DFT results

Formula & System & Method & Remark & Result \\
\hline
amorphous phase of In-Ga-Zn-O with 3:1:2 cation stoichiometry & O atom (bonded to 3 In and 1 Zn; 2.90 Å from the defect) at interstitial H (charge -1; as a hydroxyl; nearest metals Zn at 2.3 Å, Zn at 2.5 Å, In at 2.8 Å, In at 2.8 Å and Zn at 2.9 Å) & LAK on r2SCAN geometries & such values missed their lab check; a learned potential made the glass; it may ionize in a larger cell; metals trap two of the electrons, and in HSE06 such forms are almost never as stable as charge +1; the sign means little, as η is near 1 & ¹⁷O quadrupolar coupling constant C_Q 2.77 MHz \\
underdense amorphous InGaZnO$_4$ of density 4.75 g/cm³ & O atom (bonded to 2 In and 1 Ga; 3.84 Å from the defect) at interstitial H (charge -1; as H on metal; nearest metals Zn at 1.7 Å, In at 2.1 Å, Zn at 2.9 Å, In at 2.9 Å and Ga at 3.3 Å) & HSE06 on r2SCAN geometries & such values missed their lab check; a learned potential made the glass; usually not the lowest form at this charge & ¹⁷O quadrupolar coupling constant C_Q 5.48 MHz \\
amorphous Ga$_2$O$_3$ & O atom (bonded to 3 Ga; 2.66 Å from the defect) at an O vacancy (charge +2; the missing O was bonded to 3 Ga; nearest metals Ga at 1.8 Å, Ga at 2.2 Å, Ga at 2.4 Å, Ga at 2.4 Å and Ga at 3.2 Å) & DFT-r2SCAN & such values missed their lab check; a learned potential made the glass; includes a lasting rearrangement of the glass & ¹⁷O quadrupolar coupling constant C_Q 5.85 MHz; EFG asymmetry parameter η 0.06 \\
amorphous In2O3 & O atom (bonded to 4 In; 2.76 Å from the defect) at an O vacancy holding one H (charge +1; as H on metal; the missing O was bonded to 4 In; nearest metals In at 2.0 Å, In at 2.5 Å, In at 2.6 Å, In at 3.0 Å and In at 3.7 Å) & LAK on r2SCAN geometries & such values missed their lab check; a learned potential made the glass & ¹⁷O quadrupolar coupling constant C_Q 3.26 MHz \\
amorphous phase of In-Ga-Zn-O with 2:1:1 cation stoichiometry & O atom (bonded to 3 In and 1 Zn; 3.80 Å from the defect) at interstitial H (charge -1; as H on metal; nearest metals Zn at 1.7 Å, In at 2.0 Å, Ga at 2.7 Å, In at 3.2 Å and In at 3.3 Å) & DFT-r2SCAN & such values missed their lab check; a learned potential made the glass; usually not the lowest form at this charge & ¹⁷O quadrupolar coupling constant C_Q -2.40 MHz; EFG asymmetry parameter η 0.41 \\
amorphous phase of In-Ga-Zn-O with 4:2:3 cation stoichiometry & O atom (bonded to 3 In and 1 Zn; 1.89 Å from the defect) at interstitial H (charge +1; as a hydroxyl; nearest metals Zn at 2.4 Å, In at 2.4 Å, In at 2.7 Å, In at 2.8 Å and In at 3.0 Å) & DFT-r2SCAN & such values missed their lab check; a learned potential made the glass & ¹⁷O quadrupolar coupling constant C_Q -2.24 MHz; EFG asymmetry parameter η 0.89 \\
amorphous In-Ga-Zn oxide (In:Ga:Zn = 1:2:1) & O atom (bonded to 1 In, 1 Ga and 1 Zn; 3.32 Å from the defect) at interstitial H (charge -1; as H on metal; nearest metals In at 1.8 Å, In at 2.6 Å, In at 3.2 Å, In at 3.4 Å and Ga at 3.4 Å) & LAK on r2SCAN geometries & such values missed their lab check; a learned potential made the glass; usually not the lowest form at this charge & ¹⁷O quadrupolar coupling constant C_Q 4.44 MHz \\
amorphous phase of In-Ga-Zn-O with 1:1:4 cation stoichiometry & O atom (bonded to 1 Ga and 3 Zn; 3.03 Å from the defect) at an O vacancy (charge +2; the missing O was bonded to 2 In, 1 Ga and 1 Zn; nearest metals In at 1.9 Å, Zn at 2.0 Å, Ga at 2.4 Å, In at 2.6 Å and Zn at 3.2 Å) & HSE06 on r2SCAN geometries & such values missed their lab check; a learned potential made the glass; the sign means little, as η is near 1 & ¹⁷O quadrupolar coupling constant C_Q 2.86 MHz \\
amorphous In-Zn oxide (In:Zn = 1:3) & O atom (bonded to 1 In and 3 Zn at 1.97 to 2.21 Å), defect-free, quenched sample 1 & HSE06 on r2SCAN geometries & such values missed their lab check; a learned potential made the glass & ¹⁷O quadrupolar coupling constant C_Q 3.36 MHz \\
amorphous phase of In-Ga-Zn-O with 1:1:2 cation stoichiometry & O atom (bonded to 2 In and 2 Zn; 3.21 Å from the defect) at an O vacancy holding two H (charge 0; as two H on metals; the missing O was bonded to 2 In and 2 Zn; nearest metals Zn at 1.8 Å, In at 2.2 Å, In at 2.4 Å, Zn at 3.0 Å and Ga at 3.4 Å) & HSE06 on r2SCAN geometries & such values missed their lab check; a learned potential made the glass & ¹⁷O quadrupolar coupling constant C_Q -2.43 MHz \\
amorphous In-Zn-O with In:Zn = 1:1 & O atom (neighbours Zn at 1.91 Å (which has 4 O), Zn at 1.97 Å (3 O), In at 2.18 Å (5 O), In at 2.48 Å (6 O); 3.02 Å from the defect) at interstitial H (charge -1; as H on metal; nearest metals Zn at 1.6 Å, Zn at 1.8 Å, In at 2.6 Å, In at 2.8 Å and Zn at 3.2 Å) & DFT-r2SCAN & such values missed their lab check; a learned potential made the glass; usually not the lowest form at this charge; includes a lasting rearrangement of the glass & ¹⁷O quadrupolar coupling constant C_Q 2.37 MHz; EFG asymmetry parameter η 0.66 \\
amorphous Ga-Zn oxide (Ga:Zn = 1:2) & O atom (bonded to 4 Zn; 3.59 Å from the defect) at interstitial H (charge +1; as a hydroxyl; nearest metals Zn at 2.5 Å, Zn at 2.5 Å, Zn at 2.7 Å, Zn at 2.9 Å and Zn at 3.2 Å) & LAK on r2SCAN geometries & such values missed their lab check; a learned potential made the glass; includes a lasting rearrangement of the glass; the sign means little, as η is near 1 & ¹⁷O quadrupolar coupling constant C_Q -1.57 MHz \\
amorphous phase of In-Ga-Zn-O with 2:1:2 cation stoichiometry & O atom (bonded to 1 In and 3 Zn; 3.34 Å from the defect) at an O vacancy (charge +2; the missing O was bonded to 1 In, 1 Ga and 1 Zn; nearest metals Zn at 2.3 Å, Ga at 2.7 Å, In at 3.0 Å, In at 3.1 Å and Ga at 3.4 Å) & DFT-r2SCAN & such values missed their lab check; a learned potential made the glass & ¹⁷O quadrupolar coupling constant C_Q -2.67 MHz; EFG asymmetry parameter η 0.12 \\
amorphous In-Ga-Zn oxide (In:Ga:Zn = 1:3:6) & O atom (bonded to 1 In, 1 Ga and 2 Zn; 2.91 Å from the defect) at an O vacancy holding one H (charge +1; as H on metal; the missing O was bonded to 1 Ga and 2 Zn; nearest metals Ga at 1.8 Å, Zn at 1.9 Å, Zn at 2.3 Å, Zn at 2.6 Å and Ga at 3.3 Å) & HSE06 on r2SCAN geometries & such values missed their lab check; a learned potential made the glass; the sign means little, as η is near 1 & ¹⁷O quadrupolar coupling constant C_Q -2.20 MHz \\
amorphous phase of In-Ga-Zn-O with 2:2:1 cation stoichiometry & O atom (bonded to 2 In and 1 Ga at 1.82 to 2.11 Å), pristine, quenched model 6 & HSE06 on r2SCAN geometries & such values missed their lab check; a learned potential made the glass & ¹⁷O quadrupolar coupling constant C_Q 5.25 MHz \\
amorphous Ga-Zn-O with Ga:Zn = 2:1 & O atom (bonded to 3 Zn; 2.79 Å from the defect) at an O vacancy (charge 0; the missing O was bonded to 1 Ga and 2 Zn; nearest metals Zn at 1.3 Å, Ga at 1.8 Å, Zn at 2.8 Å, Ga at 3.0 Å and Zn at 3.1 Å) & LAK on r2SCAN geometries & such values missed their lab check; a learned potential made the glass; includes a lasting rearrangement of the glass & ¹⁷O quadrupolar coupling constant C_Q 4.22 MHz \\
amorphous phase of In-Ga-Zn-O with 3:1:1 cation stoichiometry & O atom (bonded to 4 In; 2.68 Å from the defect) at an O vacancy holding one H (charge +1; as H on metal; the missing O was bonded to 1 In and 3 Zn; nearest metals Zn at 2.0 Å, Zn at 2.1 Å, Zn at 2.4 Å, In at 2.5 Å and In at 3.0 Å) & LAK on r2SCAN geometries & such values missed their lab check; a learned potential made the glass & ¹⁷O quadrupolar coupling constant C_Q -2.27 MHz \\
amorphous phase of In-Ga-Zn-O with 4:1:1 cation stoichiometry & O atom (bonded to 3 In; 3.10 Å from the defect) at an O vacancy (charge 0; the missing O was bonded to 3 In; nearest metals In at 1.5 Å, In at 1.9 Å, In at 2.9 Å, In at 3.5 Å and In at 3.7 Å) & LAK on r2SCAN geometries & such values missed their lab check; a learned potential made the glass; the structure isn't a minimum in HSE06 & ¹⁷O quadrupolar coupling constant C_Q 4.56 MHz \\